Ag4CuNiGe2 [Pmm2] by MACE-MPA-0 (machine-learned potential) -> lowest zone-center optical phonon frequency (negative if imaginary) 14.92 cm^-1
MgTiO3 [Pm-3m], at 8 GPa by PBEsol+U -> lowest zone-center optical phonon frequency (negative if imaginary) -231.7 cm^-1